amorphous form of InGaZnO4, O atom (neighbours Ga at 1.85 Å (which has 4 O), Zn at 2.01 Å (4 O), Ga at 2.09 Å (5 O), Zn at 2.21 Å (5 O); 3.75 Å from the defect) at an O vacancy (charge 0; the missing O was bonded to 2 In and 1 Zn; nearest metals In at 1.8 Å, In at 1.8 Å, Zn at 2.9 Å, Zn at 3.4 Å and Ga at 3.6 Å), broadening = 1 eV, energy calibrated to expt. ZnO peak
functional: LAK with a full core hole on r2SCAN geometries
remark: such values missed their lab check; a learned potential made the glass
oxygen K-edge XAS onset (0.25 Mb cross-section threshold): 532.02 eV
centroid energy of the O K-edge absorption spectrum between 528 and 548 eV: 538.66 eV
O K-edge XANES peak energy (peak 1 of 3): 534.4 eV
absorption peak position E_peak at the O K edge (peak 2 of 3): 538.4 eV
photon energy at the 3rd of 3 O K-edge absorption maxima: 547.0 eV